Simulation summary

When a Mn atom (in C7H9Mn; bonded to 5 C, and to 2 O of the surface) of the adsorbed product of the step O-H* + Mn(EtCp)2 → O-Mn(EtCp)* + EtCpH on hydroxylated α-cristobalite SiO2(101) (single silanols, 4.9 OH/nm²) (adsorbed at a surface density of 0.61 × 10¹⁴ per cm²) is calculated with r²SCAN+rVV10 (remark: the product may have lower forms), the length of the shortest manganese–carbon bond is 2.29 angstrom, the Mn-C bond length (max) is 2.42 angstrom, the shortest Mn–O bond length to the surface is 1.93 angstrom, the longest Mn–O bond length to the surface is 2.36 angstrom and the vertical distance above the highest heavy atom of the adsorbate-free surface is 1.0 angstrom.

We ran r²SCAN on HSE06 geometries on the La_{Zr}-H_{i} associate in monoclinic ZrO2 (charge -1, spin 1/2, about C1 symmetry, nucleus: Zr with 7 O at 2.04 to 2.26 Å, 3.34 Å from the atom with the most spin) (remark: hardly checked against measurements for such a metal; this charge is never the stable one; the orbital term is left out, and may be large; the isotropic part lacks core polarization; in a test radical the isotropic part was over 25% off the all-electron value) and found that its ⁹¹Zr dipolar hyperfine term T (A∥ = a_iso + 2T) is -1.60 MHz.